{"formula": "NaICl2", "sg": "R-3m", "xc": "HSEsol", "calculated smallest direct gap [eV]": 3.407}
{"formula": "HfSe3 (hafnium triselenide)", "case": "atomically thin sheet, lattice parameters set to HfTe3 values", "xc": "HSE06", "electron affinity [eV]": 4.28}
{"formula": "Ru3MoV2Si3", "sg": "Amm2", "xc": "PET-OMAD-S (machine-learned potential)", "lowest optical phonon at the zone centre (negative if imaginary) [cm⁻¹]": 77.70}
{"formula": "Sb2Te3 (antimony telluride)", "sg": "Pnma", "case": "under uniaxial strain of +2.4% in the [001] direction", "xc": "optB88-vdW", "mean electron effective mass [electron masses]": 0.22}
{"formula": "BaSr2Ti3O9", "sg": "P-3m1", "xc": "mBJ", "calculated smallest direct gap [eV]": 2.993}
{"formula": "VSnS4", "sg": "P-3m1", "case": "+1% uniaxial strain along [1-100]", "xc": "rev-vdW-DF2", "calculated band gap [eV]": 0.00}
{"formula": "YAuO2", "sg": "P63/mmc", "xc": "PBE", "static dielectric constant": 12.2}
{"formula": "ordered HfS1.5Se0.5", "case": "atomically thin sheet", "xc": "PBEsol", "electron affinity [eV]": 5.20}